Simulation summary

* tetragonal Sn$_{16}$MnCa$_{47}$O$_{16}$ (space group I4/mmm): r²SCAN mass density 3.82 g/cm³, ΔE vs. competing phases 17 meV atom⁻¹, cohesion energy 4.26 eV per atom
* tetragonal ZrHfC$_{2}$ (space group P4/mmm): r²SCAN mass density 9.54 g/cm³, ΔE vs. competing phases 5 meV atom⁻¹, cohesion energy 7.86 eV per atom, N(E$_{F}$) 0.12 per eV per atom